First-principles data

Formula & System & Theory & Remark & Maximum cross-section σ_max of the 1st of 3 O K-edge absorption peaks [Mb] & X-ray absorption cross-section σ at the 2nd of 3 O K-edge peaks [Mb] & O K-edge absorption cross section at the 3rd of 3 peaks [Mb] \\
\hline
amorphous InGaZnO4 & O atom (neighbours Zn at 1.89 Å (which has 4 O), Zn at 1.91 Å (3 O), In at 2.07 Å (5 O); 2.46 Å from the defect) at an O vacancy (charge 0; the missing O was bonded to 1 In, 1 Ga and 1 Zn; nearest metals In at 1.4 Å, Ga at 1.6 Å, Zn at 2.3 Å, Zn at 2.8 Å and Zn at 3.0 Å), 1 eV broadening, energy scale calibrated to ZnO's measured peak & r2SCAN with a full core hole & not checked against measurements; a learned potential made the glass & 0.85 & 1.00 & 0.49 \\